{"formula": "silanol-terminated SiO2(101) in the α-cristobalite structure, αOH = 4.9 OH/nm² (single silanols only)", "case": "reaction O-Hf(C5H5)(NMe2)2* + NH2 → O-Hf(C5H5)(NMe2)(NMeCH2)* + NH3 (hydrogen abstraction by a radical; following O-H* + HfCp(NMe2)3 → O-Hf(C5H5)(NMe2)2* + HNMe2; the grafted Hf is bonded to one O of the surface), A = 1.63 nm² per surface cell", "xc": "ωB97M-V//r²SCAN+rVV10", "remark": "not checked against measurements", "binding energy before reaction (negative if bound) [eV]": -0.15, "reaction energy ΔE, separated reactants → separated products [eV]": -0.77, "overall reaction energy at the best site found, separated reactants to separated products [eV]": -0.80, "pre-desorption reaction energy, from separated reactants to adsorbed products [eV]": -1.02, "energy needed to release the adsorbed product into the gas phase [eV]": 0.25}